[transition-state theory on r2SCAN+rVV10] single Cr adatom at a close-packed step on vicinal W(110) (remark: this method missed its lab check on barriers; functionals disagree on its spin; the slab's magnetism may be an artefact): terrace hopping rate per path at 25 °C = 370000 s⁻¹, terrace hopping rate per path at 100 °C = 8.9e+06 s⁻¹, terrace hopping rate per path at 250 °C = 3.4e+08 s⁻¹, terrace hopping rate per path at 400 °C = 2.5e+09 s⁻¹
[transition-state theory on PBEsol] Zn/Ru(0001) (single adatom, B step, triangular microfacet) (remark: the same calculation in r2SCAN+rVV10 missed its lab check on barriers): terrace hopping rate per path at 25 °C = 3.1e+10 s⁻¹, terrace hopping rate per path at 100 °C = 7e+10 s⁻¹
[transition-state theory on RPBE with r2SCAN+rVV10's prefactor] a single Mn adatom at a B step (with a triangular microfacet) of Ir(111) (remark: the same calculation in r2SCAN+rVV10 missed its lab check on barriers): terrace hopping rate per path at 25 °C = 2.9e+09 s⁻¹, terrace hopping rate per path at 100 °C = 1.1e+10 s⁻¹, terrace hopping rate per path at 250 °C = 5.2e+10 s⁻¹
[transition-state theory on PBEsol with r2SCAN+rVV10's prefactor] single Cu adatom at a close-packed step on vicinal Au(100) (remark: the same calculation in r2SCAN+rVV10 missed its lab check on barriers): terrace hopping rate per path at 25 °C = 0.0095 s⁻¹, terrace hopping rate per path at 100 °C = 8.3 s⁻¹, terrace hopping rate per path at 250 °C = 19000 s⁻¹, terrace hopping rate per path at 400 °C = 1.4e+06 s⁻¹
[transition-state theory on r2SCAN+rVV10] a single Ag adatom at a B step (with a triangular microfacet) of Os(0001) (remark: this method missed its lab check on barriers): terrace hopping rate per path at 25 °C = 3.3e+10 s⁻¹
[transition-state theory on RPBE with PBEsol's prefactor] a single Ag adatom at a B step (with a triangular microfacet) of Hf(0001) (remark: the same calculation in r2SCAN+rVV10 missed its lab check on barriers): terrace hopping rate per path at 25 °C = 3.2e+10 s⁻¹
[transition-state theory on PBEsol with r2SCAN+rVV10's prefactor] single In adatom at a close-packed step on vicinal Mo(110) (remark: the same calculation in r2SCAN+rVV10 missed its lab check on barriers): terrace hopping rate per path at 25 °C = 8.1e+07 s⁻¹, terrace hopping rate per path at 100 °C = 6.1e+08 s⁻¹, terrace hopping rate per path at 250 °C = 6.1e+09 s⁻¹, terrace hopping rate per path at 400 °C = 2.2e+10 s⁻¹
[transition-state theory on RPBE] lone Fe adatom at a square-microfaceted A step on Co(0001) (remark: the same calculation in r2SCAN+rVV10 missed its lab check on barriers): terrace hopping rate per path at 25 °C = 2.9e+10 s⁻¹, terrace hopping rate per path at 100 °C = 7e+10 s⁻¹
[transition-state theory on PBEsol with r2SCAN+rVV10's prefactor] single Ni adatom at a close-packed step on vicinal Pt(100) (remark: the same calculation in r2SCAN+rVV10 missed its lab check on barriers): terrace hopping rate per path at 25 °C = 9.3e-06 s⁻¹, terrace hopping rate per path at 100 °C = 0.033 s⁻¹, terrace hopping rate per path at 250 °C = 360 s⁻¹, terrace hopping rate per path at 400 °C = 63000 s⁻¹
[transition-state theory on RPBE with PBEsol's prefactor] Cu/Pd(111) (single adatom, B step, triangular microfacet) (remark: the same calculation in r2SCAN+rVV10 missed its lab check on barriers; the slab's magnetism may be an artefact): terrace hopping rate per path at 25 °C = 4.1e+10 s⁻¹, terrace hopping rate per path at 100 °C = 9.2e+10 s⁻¹
[transition-state theory on PBEsol] Pt/Ti(0001) (single adatom, B step, triangular microfacet) (remark: the same calculation in r2SCAN+rVV10 missed its lab check on barriers; the program warned about an electronic state): terrace hopping rate per path at 25 °C = 3.8e+08 s⁻¹, terrace hopping rate per path at 100 °C = 2.1e+09 s⁻¹, terrace hopping rate per path at 250 °C = 1.5e+10 s⁻¹, terrace hopping rate per path at 400 °C = 4.6e+10 s⁻¹
[transition-state theory on r2SCAN+rVV10] Hf/Ag(111) (single adatom, B step, triangular microfacet) (remark: this method missed its lab check on barriers; a lower route may have been missed; the adatom is metastable, as it's lower once it enters or rearranges the surface; only a scale, as the barrier is under 3 kT): terrace hopping rate per path at 25 °C = 2e+11 s⁻¹, terrace hopping rate per path at 100 °C = 3e+11 s⁻¹, terrace hopping rate per path at 250 °C = 4.6e+11 s⁻¹, terrace hopping rate per path at 400 °C = 5.9e+11 s⁻¹
[transition-state theory on PBEsol with r2SCAN+rVV10's prefactor] single Bi adatom at a close-packed step on vicinal Cu(100) (remark: the same calculation in r2SCAN+rVV10 missed its lab check on barriers): terrace hopping rate per path at 25 °C = 880 s⁻¹, terrace hopping rate per path at 100 °C = 65000 s⁻¹, terrace hopping rate per path at 250 °C = 8.6e+06 s⁻¹, terrace hopping rate per path at 400 °C = 1.3e+08 s⁻¹
[transition-state theory on r2SCAN+rVV10 with PBEsol's prefactor] Mn/Rh(111) (single adatom, B step, triangular microfacet) (remark: this method missed its lab check on barriers; the slab's magnetism may be an artefact): terrace hopping rate per path at 25 °C = 2.1e+10 s⁻¹, terrace hopping rate per path at 100 °C = 5.3e+10 s⁻¹